Calculated properties

Within RPBE//rev-vdW-DF2, MoI4 adsorbed on Mo(110) precovered with 10.7 O per nm² (1.12 nm² cell) (remark: the same calculation in rev-vdW-DF2 missed its lab check on clean surfaces; the layer rearranges into a higher form than its reference, and a lower one may exist; it may split as it lands; the layer has a lower arrangement that the search missed) is found to have an adsorption energy (negative values indicate binding) of -0.66 eV.
Within a mean-field microkinetic model on rev-vdW-DF2 (worse than guessing on published processes), thermal ALD of NiSi on Ni/Si-terminated NiSi(010) (axes b < a < c) from Ni(iPr-dad)2, then SiH2I2 (doses: 10 Pa for 2 s then 100 Pa for 10 s, with 5 s purges, iPr-dad: 1,4-diisopropyl-1,4-diazabutadiene) (remark: this model missed its lab check; growth from the precursor alone may be false; the model has no sink for the precursor's carbon, so any that stays limits growth; some by-products' volatility is assumed; saturation is unsure, as dense layers rebuild the surface; no growth of NiSi, with solid Si3N4 favoured; that may be false, as this functional puts deposition too far uphill) is found to have a net growth per cycle (GPC) of Ni at 100 °C of 0.00 atoms/nm², a net growth per cycle (GPC) of Si at 100 °C of 0.00 atoms/nm², a net growth per cycle (GPC) of Ni at 300 °C of 0.015 atoms/nm², a net growth per cycle (GPC) of Si at 300 °C of 0.030 atoms/nm², a net growth per cycle (GPC) of Ni at 400 °C of 0.067 atoms/nm² and a net growth per cycle (GPC) of Si at 400 °C of 0.13 atoms/nm².
A surface Zr atom (bonded to 6 O, and to O of the adsorbate; 1.3 Å below the adsorbate-free surface's top heavy atom) beside intact adsorbed AlMe2(OiPr) on bare monoclinic-phase ZrO$_2$ (-111) substrate (coverage 0.75 per nm²) was studied in HSE06 ΔSCF on r2SCAN+rVV10 geometries (remark: its lab check passed, but had no case like this; less sure for a transition metal in a compound), where its Zr 3d5/2 BE shift from the substrate signal equals 0.08 eV.
Within HSE06, the Cd$_{Ga}$–Sc$_{Ga}$ center in wurtzite gallium mononitride (charge 0, spin 1/2, about Cs symmetry, nucleus: Cd with 4 N at 2.14 to 2.28 Å, part of the defect, 2.28 Å from the atom with the most spin) (remark: the isotropic part lacks core polarization) is found to have an isotropic part of the hyperfine interaction with cadmium-111 of 435 MHz and an axial hyperfine parameter b of ¹¹¹Cd (defined by A∥ = a + 2b) of -47.9 MHz.